SrLa₂HfO₆ (space group P2₁/c); LDA; shortest distance from Hf to its first shell of neighbours: 2.042 Å; longest distance from Hf to its first shell of neighbours: 2.091 Å
Hf₂ZrTiSi₄ (space group Pm); GGA-PBEsol; shortest distance from Hf to its first shell of neighbours: 2.647 Å; longest distance from Hf to its first shell of neighbours: 2.909 Å
Hf₅N₅O₂ (space group C2/m); r²SCAN; shortest distance from Hf to its first shell of neighbours: 2.101 Å; longest distance from Hf to its first shell of neighbours: 2.379 Å
HfTa₅C₆ (space group C2/m); GGA-PBE; shortest distance from Hf to its first shell of neighbours: 2.279 Å; longest distance from Hf to its first shell of neighbours: 2.283 Å